According to GGA-PBEsol, Cd1 Cs1 F5 Rb2 (space group Immm) (-2.25% biaxial strain in the (100) plane) (remark: doubtful) has a reciprocal of the direction-averaged inverse hole effective mass of 1.912 mₑ. At the r²SCAN level, Si2 W3 (space group P4/mbm) shows a unit cell dimension a of 6.563 Å, a c-axis length of 3.314 Å, a theoretical density of 14.14 g cm⁻³, a mean nearest-neighbour (NN) spacing of 2.513 Å, a shortest bond length from W to its first coordination sphere of 2.529 Å and a largest W–ligand distance in the first coordination shell of 2.561 Å.